First-principles data

At the r2SCAN+rVV10 level, a surface Co atom (bonded to H and 9 Co; level with the adsorbate-free surface's top heavy atom; one of 6 alike) beside the adsorbed product of the step SiH2* → SiH* + H* (earlier: SiH4 dissociates at its bond to H, then the fragment gives H to the face) on bare Co(0001) (coverage 1.19 per nm²) (remark: the product may have lower forms) shows a bond length Co-H of 1.78 Å, a shortest bond length Co-Co of 2.40 Å and a longest bond length Co-Co of 2.48 Å.